DFT results

Within DFT (r2SCAN), Nb15VMn16 intermetallic (Fm-3m, No. 225) is found to have a formation energy from the elements of 0.03 eV/atom.

Pt3Sc4Ba2Sb4S2 (P-4m2, No. 115) was studied in DFT (r2SCAN), where its formation energy from the elements equals -1.51 eV/atom.

CsTa8Si2Te8 (P4/m) (no spin) was studied in r2SCAN+rVV10, where its formation energy from the elements equals -0.67 eV/atom.

Ni6SiO8 (Fm-3m, No. 225) was studied in r2SCAN+U, where its formation energy from the elements equals -1.60 eV/atom.

Within DFT (r2SCAN), In2AlP3 (Cmc21) is found to have a formation energy from the elements of -0.49 eV/atom.

Cd2SnSe4 (I-4) was studied in r2SCAN+rVV10, where its formation energy from the elements equals -0.59 eV/atom.

Within DFT (r2SCAN), HgBe7Te8 (Pm) is found to have a formation energy from the elements of -0.39 eV/atom.

the magnesium zinc beryllium telluride MgZnBeTe3 (Cc, No. 9) was studied in r2SCAN+rVV10, where its formation energy from the elements equals -0.65 eV/atom.

Within DFT (r2SCAN), Ti2SiB2 (P6_3/mmc, No. 194) is found to have a formation energy from the elements of -0.89 eV/atom.

Within r2SCAN+rVV10, the lithium gallium carbide Li3GaC3 (P-3m1, No. 164) is found to have a formation energy from the elements of -0.05 eV/atom.

the nickel rhodium silicide Ni2RhSi6 (I4/mmm, No. 139) was studied in DFT (r2SCAN), where its formation energy from the elements equals -0.43 eV/atom.

Within DFT (r2SCAN), La2MgO2 (I4/mmm) is found to have a formation energy from the elements of -2.46 eV/atom.

FeTeS (Pmn21) was studied in DFT (r2SCAN), where its formation energy from the elements equals -0.20 eV/atom.

Within DFT (r2SCAN), Sc2HfWOs4 intermetallic (R-3m, No. 166) is found to have a formation energy from the elements of -0.49 eV/atom.

the magnesium aluminum oxide MgAl2O4 (Cmm2, No. 35) was studied in hybrid DFT (HSE06), where its formation energy from the elements equals -3.08 eV/atom. Experiment gives MgAl2O4 (spinel, Fd-3m) a formation enthalpy of -2300.3 kJ/mol, or -3.4059 eV/atom (298 K, internally consistent dataset, optimised value).

Within HSE06+D3, HgAg2GeSe3S (Cm, No. 8) is found to have a formation energy from the elements of -0.25 eV/atom.

AlSc2ZnCuO6 (P2/m, No. 10) was studied in DFT (r2SCAN), where its formation energy from the elements equals -2.86 eV/atom.

Within hybrid DFT (HSE06), TiLaSbO6 (P312, No. 149) is found to have a formation energy from the elements of -2.70 eV/atom.

Within DFT (r2SCAN), the lanthanum platinum silicide La2Pt6Si (P-3m1, No. 164) is found to have a formation energy from the elements of -1.08 eV/atom.

the strontium lanthanum oxide Sr29La2O32 (I4/mmm, No. 139) was studied in DFT (r2SCAN), where its formation energy from the elements equals -3.01 eV/atom.

Within DFT (r2SCAN), GaCsTeSe (C2/c, No. 15) is found to have a formation energy from the elements of -1.05 eV/atom.

Within r2SCAN+rVV10, the lithium magnesium telluride Li6MgTe4 (P4_2/nmc, No. 137) is found to have a formation energy from the elements of -1.13 eV/atom.

the lanthanum silver antimonide La5Ag2Sb (I4/mcm, No. 140) was studied in r2SCAN+rVV10, where its formation energy from the elements equals -0.49 eV/atom.

Within hybrid DFT (HSE06), the nickel tin oxide NiSnO3 (R3c, No. 161) is found to have a formation energy from the elements of -1.58 eV/atom.

Within r2SCAN+rVV10, the tantalum molybdenum boride TaMo2B2 (P4/mbm, No. 127) is found to have a formation energy from the elements of -0.51 eV/atom.

α-PbO2-type SnO2 (Pbcn, No. 60) was studied in DFT (r2SCAN), where its formation energy from the elements equals -1.85 eV/atom. Experiment gives SnO2 (tetragonal, P42/mnm) a formation enthalpy of -577.63 kJ/mol, or -1.9956 eV/atom (298 K).

the sodium bismuth copper oxide Na2BiCu4O8 (P2/c, No. 13) was studied in DFT (r2SCAN), where its formation energy from the elements equals -1.01 eV/atom.

Within HSEsol, the gallium lead tin antimonide Ga15PbSnSb15 (Cm, No. 8) is found to have a formation energy from the elements of -0.18 eV/atom.

La3Y8Cr4ThN20 (P422) was studied in DFT (r2SCAN), where its formation energy from the elements equals -1.50 eV/atom.

Within DFT (r2SCAN), Al6Co8Sr2NaSi2 (P4/mmm, No. 123) is found to have a formation energy from the elements of -0.45 eV/atom.

Sc3Zr6Hg4B16 (P-3m1) was studied in DFT (r2SCAN), where its formation energy from the elements equals -0.87 eV/atom.

Ca2CrTc2O12 (C2/c) was studied in DFT (r2SCAN), where its formation energy from the elements equals -2.11 eV/atom.